DFT results

We ran DFT (r2SCAN) on Ni substituting for Ir in TiIrCoAl in P4mm (1 in 8) and found that its substitution energy is 0.85 eV. We ran DFT-LDA on In substituting for Ga (8-fold site) in MgNi4Ga3 in R-3m (1 in 12) (remark: doubtful: it includes the strain energy of another functional's geometry) and found that its substitution energy is 0.99 eV. We ran DFT (r2SCAN) on the point defect Ba_Rb (next to 3 Cu, 4 K, 4 Rb and 3 Sb) in Rb3K2CuSb2 in R-3m (substituted fraction x = 1/12) (remark: doubtful) and found that its substitution energy is 0.46 eV. When the point defect Fe_Pt (site 3 of 3) in TiVPt3Si5 in P3m1 (substituted fraction x = 1/9) is calculated with PET-OMat-S (machine-learned potential), the substitution energy is -0.27 eV. We ran PET-OMat-S (machine-learned potential) on the point defect Ge_Al in CaCu2Al2 in I4/mmm (substituted fraction x = 1/10) and found that its substitution energy is -0.01 eV. We ran r2SCAN+SOC on the point defect As_P in Sr4PSe2 in Cmcm (substituted fraction x = 1/6) (remark: doubtful: it includes the strain energy of another functional's geometry) and found that its substitution energy is -0.30 eV. When the point defect Mn_Co (site 1 of 2) in Ti6Co7Al16 in Fm-3m (substituted fraction x = 1/7) is calculated with DFT (PBEsol), the substitution energy is 1.55 eV. We ran r2SCAN+D4 on the point defect Sb_Se (site 2 of 5) in Ga4Al4Te3Se5 in P3m1 (substituted fraction x = 1/20) (remark: doubtful: it includes the strain energy of another functional's geometry) and found that its substitution energy is 2.35 eV. We ran hybrid DFT (HSE06) on O substituting for P (site 2 of 6) in WMo3P6As2 in Cm (1 in 18) and found that its substitution energy is 1.08 eV. We ran DFT (PBEsol) on the point defect Cu_Pd in MgPtPd2 in P4/mmm (substituted fraction x = 1/16) and found that its substitution energy is 0.16 eV. When Ge substituting for P (site 1 of 2) in Al2PAs in R3 (1 in 8) is calculated with DFT (PBEsol), the substitution energy is 1.56 eV. We ran DFT (r2SCAN) on the point defect Br_Cl (1-fold site) in diaboleite (H4Pb2CuO4Cl2) (substituted fraction x = 1/4) and found that its substitution energy is 0.37 eV. We ran MS0 on the point defect Hf_In in φ-AgIn2 (substituted fraction x = 1/16) (remark: doubtful: it includes the strain energy of another functional's geometry) and found that its substitution energy is 0.31 eV. We ran MACE-MPA-0 (machine-learned potential) on S substituting for As (site 3 of 5) in In4Al4As5Sb3 in Cm (1 in 10) and found that its substitution energy is -0.51 eV. We ran DFT (r2SCAN) on the point defect S_N in Hf3Zr3C4N2 in P-3m1 (substituted fraction x = 1/6) (remark: doubtful) and found that its substitution energy is 1.49 eV. We ran DFT (r2SCAN) on the point defect Cu_Pd (site 2 of 4) in Pd9AgSn2 in P4/mmm (substituted fraction x = 1/18) and found that its substitution energy is 0.21 eV. We ran DFT (r2SCAN) on the point defect Au_Zn in SrIrZn2 in P63/mmc (substituted fraction x = 1/16) and found that its substitution energy is 0.06 eV. When the point defect Si_Sb (site 3 of 3) in ordered Ga0.8Al0.2Sb in F222 (substituted fraction x = 1/15) is calculated with DFT (PBEsol), the substitution energy is 0.41 eV. When the point defect Ge_Ti in 1T-titanium disulfide in P-3m1 (substituted fraction x = 1/9) is calculated with PET-OMAD-S+D3(BJ) (machine-learned potential), the substitution energy is 3.70 eV. We ran r2SCAN+rVV10 on the point defect In_Au in BaAuGe in P213 (substituted fraction x = 1/8) and found that its substitution energy is 0.73 eV. We ran DFT (r2SCAN) on Pt substituting for B (site 2 of 4) in B3Si in Imma (1 in 24) and found that its substitution energy is 3.96 eV. When the point defect Se_S in sulphur trioxide in P21/c (substituted fraction x = 1/8) is calculated with r2SCAN+rVV10, the substitution energy is 3.08 eV. When Cd substituting for Ga in TaPt9Ga2 in P4/mmm (1 in 8) is calculated with DFT (PBEsol), the substitution energy is 0.86 eV. When the point defect Sr_K in CsKSb3 in Fmmm (substituted fraction x = 1/6) is calculated with r2SCAN+rVV10, the substitution energy is -0.95 eV.